Task: estimate the r2SCAN result for a neutral tungsten-site vacancy (V_W) (next to 6 S) in hexagonal STeW in P-6m2 (supercell of 24 atoms) (remark: doubtful: the moment doesn't fit the electron count, so bands are partly filled on this k-mesh).
Answer: total spin moment per cell 1.388 μB and maximum spin magnetic moment on a single atom 0.114 μB

Q: What does LDA give for a neutral lead-site vacancy (V_Pb) (site 3 of 3) in orthorhombic Pb6S7Sn in Immm (28-site supercell, all Δμ = 0 relative to the elemental phases)?
A: The formation energy is 1.92 eV.